According to HSE12, monoclinic AsP₃ in No. 6 (remark: doubtful: the cells may differ in a second way, such as a distortion that only some of them made, so their differences needn't come from the stated change) has a theoretical bandgap of 0.00 eV.